| Formula | Space group | Functional | Remark | Excess enthalpy over a mechanical mixture of R3 Al7P4Sb3 and R3 Al7P4As3 [meV atom⁻¹] |
|---|---|---|---|---|
| triclinic Al7P4SbAs2 | No. 1 | DFT (LDA) | doubtful: it includes the strain energy of another functional's geometry | 4.330 |